First-principles data

* InGa6AlN8 (space group #216), neutral Cu_i center, 32-atom host supercell: DFT (r2SCAN) largest shift of a host atom 0.133 Å